Computed values

SrMg2Zn2In2 (space group R-3m), (11-20) surface, 11.5 Å film
functional: DFT-HSE06
calculated Eg: 0.00 eV

triclinic Ta2WCN2 (space group P1, No. 1), sulfur on the nitrogen site (SN) (site 2 of 2), site fraction 1/12
functional: r2SCAN+rVV10
DOS within ~0.4 eV of EF: 0.192 states/eV per atom

TiCoGa2 (space group Cmcm)
functional: MACE-MPA-0 (machine-learned potential)
arithmetic mean of the Voigt and Reuss shear moduli: 53.11 GPa
polycrystalline Young's modulus (Hill): 141.4 GPa
Voigt-Reuss-Hill Poisson ratio ν_VRH: 0.331
longitudinal wave velocity of the polycrystalline aggregate: 5.391 km s⁻¹
speed of sound (shear waves, polycrystal): 2.710 km s⁻¹
Debye temperature ΘD from the average sound velocity: 374.2 K

orthorhombic Ca2Al2O5 (space group Ima2, No. 46), cadmium on the aluminum site (CdAl) (4-fold site), site fraction 1/8
functional: DFT-PBEsol
remark: doubtful: the moment doesn't fit the electron count, so bands are partly filled on this k-mesh
cell spin magnetic moment: 0.778 μ_B
maximum spin magnetic moment on a single atom: 0.113 μ_B